Simulation summary

At the DD-RSH-CAM level, Sc2Cl3 (#12) shows a computed band gap of 1.4 eV.
According to DFT (r2SCAN), ScPaF8 (#112) has a computed least direct gap of 4.42 eV.